When the gas-phase dissociative electron attachment e⁻ + SiH2(NHtBu)2 → SiH(NHtBu)2 + H⁻ is calculated with ωB97M-V//ωB97X-D3(BJ) (remark: not checked against measurements), the 0 K thermochemical threshold energy is 3.26 eV.
When the gas-phase dissociative ionization e⁻ + n-C3F7I → CF3CF2CFI⁺ + F + 2 e⁻ (parent molecule: heptafluoro-1-iodopropane) is calculated with r²SCAN-D4//ωB97X-D3(BJ), the 0 K thermochemical threshold energy is 13.23 eV.